Calculated properties

Tl₃AsSe₃ (thallium arsenic selenide) (space group R3m) (+0.75% uniaxial strain along [1-100]) was studied in rev-vdW-DF2, where its strain-induced change in total energy equals 0.088 meV per atom and its longitudinal stress in uniaxial tension (+) or compression (−) equals 0.123 GPa.
Al₂In₃B₃P₈ (space group P222) (+2% biaxial strain in the (010) plane) was studied in r2SCAN, where its unit-cell parameter a equals 5.322 angstrom, its b equals 5.161 angstrom, its c equals 11.02 angstrom, its mass per unit volume equals 3.723 g/cc, its ⟨dNN⟩ equals 2.193 angstrom and its distance from phosphorus to the closest atom in its first coordination shell equals 2.026 angstrom.